Calculated properties

tetragonal PtAu (101) surface [#123], film thickness 3.7 Å
functional: GGA-PBEsol
mean distance to the closest neighbouring atom: 2.695 angstrom
film thickness (nucleus to nucleus): 2.737 angstrom
shortest interatomic distance: 2.678 angstrom

Cs2O6BrCl [Cm], (010) surface, 6.4 Å film
functional: GGA-PBEsol
mean distance to the closest neighbouring atom: 1.882 angstrom
film thickness (nucleus to nucleus): 5.341 angstrom
shortest interatomic distance: 1.490 angstrom